Calculated properties

Task: estimate the strained cells' levels (r2SCAN, without spin-orbit coupling) result for Cu2WTe4 (I-42m) (temperature: 600, bands: hse06, carriers: holes, doping: 19).
Answer: deformation potential constant for holes 2.0 eV